When Ba4Zn3Si5 (P-6m2) is calculated with r2SCAN, the average net Bader charge per Ba atom is 1.24 e, the average net Bader charge per Zn atom is -0.18 e and the average net Bader charge per Si atom is -0.88 e. When Sr6FeTi3O14 (P4mm) is calculated with r2SCAN+U, the average net Bader charge per Sr atom is 1.61 e, the average net Bader charge per Fe atom is 1.95 e, the average net Bader charge per Ti atom is 2.37 e and the average net Bader charge per O atom is -1.33 e. We ran r2SCAN+rVV10 on Li2YScTe4 (P2/m) and found that its average net Bader charge per Li atom is 0.90 e, its average net Bader charge per Y atom is 1.85 e, its average net Bader charge per Sc atom is 1.72 e and its average net Bader charge per Te atom is -1.34 e. We ran r2SCAN on Sr2ZnGa (P2_1/m) and found that its average net Bader charge per Sr atom is 1.26 e, its average net Bader charge per Zn atom is -1.02 e and its average net Bader charge per Ga atom is -1.50 e. When La3InGa2 (P4/mmm) is calculated with r2SCAN, the average net Bader charge per La atom is 1.20 e, the average net Bader charge per In atom is -1.13 e and the average net Bader charge per Ga atom is -1.23 e. We ran r2SCAN on Hf3Zr3CoGa2 (P-62m) and found that its average net Bader charge per Hf atom is 0.85 e, its average net Bader charge per Zr atom is 1.00 e, its average net Bader charge per Co atom is -2.23 e and its average net Bader charge per Ga atom is -1.66 e. We ran r2SCAN on Mn3Fe (Pmmm) and found that its average net Bader charge per Mn atom is 0.10 e and its average net Bader charge per Fe atom is -0.29 e. When SmAgPb (P6_3mc) is calculated with r2SCAN, the average net Bader charge per Sm atom is 1.50 e, the average net Bader charge per Ag atom is -0.65 e and the average net Bader charge per Pb atom is -0.85 e. We ran r2SCAN+rVV10 on CsInP2Se7 (C2) and found that its average net Bader charge per Cs atom is 0.83 e, its average net Bader charge per In atom is 1.26 e, its average net Bader charge per P atom is 0.53 e and its average net Bader charge per Se atom is -0.45 e. We ran r2SCAN on Na2Re3S6 (C2/c) and found that its average net Bader charge per Na atom is 0.88 e, its average net Bader charge per Re atom is 0.99 e and its average net Bader charge per S atom is -0.79 e. When Mg3Fe3O8 (R-3m) is calculated with r2SCAN+U, the average net Bader charge per Mg atom is 1.75 e, the average net Bader charge per Fe atom is 1.88 e and the average net Bader charge per O atom is -1.36 e. We ran r2SCAN+rVV10 on Na2YInBr6 (R3) and found that its average net Bader charge per Na atom is 0.88 e, its average net Bader charge per Y atom is 2.10 e, its average net Bader charge per In atom is 0.76 e and its average net Bader charge per Br atom is -0.77 e. We ran r2SCAN+rVV10 on Te2SeO7 (Pmn21) and found that its average net Bader charge per Te atom is 2.53 e, its average net Bader charge per Se atom is 2.96 e and its average net Bader charge per O atom is -1.15 e. When YRh3As2 (C2/m) is calculated with r2SCAN, the average net Bader charge per Y atom is 1.80 e, the average net Bader charge per Rh atom is -0.41 e and the average net Bader charge per As atom is -0.29 e. We ran r2SCAN+U on Ag2NiO3 (P-3m1) and found that its average net Bader charge per Ag atom is 0.84 e, its average net Bader charge per Ni atom is 1.35 e and its average net Bader charge per O atom is -1.01 e. We ran r2SCAN on Pr2Ni12P7 (P-6) and found that its average net Bader charge per Pr atom is 1.54 e, its average net Bader charge per Ni atom is 0.11 e and its average net Bader charge per P atom is -0.63 e. When Ba2Ca2Ga3 (C2/m) is calculated with r2SCAN, the average net Bader charge per Ba atom is 0.99 e, the average net Bader charge per Ca atom is 1.25 e and the average net Bader charge per Ga atom is -1.49 e. When Sr5ZnIn4 (P4/mmm) is calculated with r2SCAN, the average net Bader charge per Sr atom is 1.27 e, the average net Bader charge per Zn atom is -1.22 e and the average net Bader charge per In atom is -1.28 e. When K2MgNp3O12 (P-1) is calculated with r2SCAN+U, the average net Bader charge per K atom is 0.92 e, the average net Bader charge per Mg atom is 1.78 e, the average net Bader charge per Np atom is 2.94 e and the average net Bader charge per O atom is -1.04 e. When bct Sn (I4/mmm) is calculated with r2SCAN, the average net Bader charge per Sn atom is 0.00 e. We ran r2SCAN on Ba8RhPt2Sn (Cmmm) and found that its average net Bader charge per Ba atom is 0.97 e, its average net Bader charge per Rh atom is -1.90 e, its average net Bader charge per Pt atom is -1.87 e and its average net Bader charge per Sn atom is -2.09 e. When KHSi2O5 (Pnma) is calculated with r2SCAN, the average net Bader charge per K atom is 0.89 e, the average net Bader charge per H atom is 0.65 e, the average net Bader charge per Si atom is 3.34 e and the average net Bader charge per O atom is -1.64 e. We ran r2SCAN on 4H-BaRuO3 (P6_3/mmc) and found that its average net Bader charge per Ba atom is 1.62 e, its average net Bader charge per Ru atom is 1.75 e and its average net Bader charge per O atom is -1.13 e. We ran r2SCAN on Hf4Nb2C3P3 (C2/c) and found that its average net Bader charge per Hf atom is 1.89 e, its average net Bader charge per Nb atom is 1.56 e, its average net Bader charge per C atom is -2.07 e and its average net Bader charge per P atom is -1.49 e.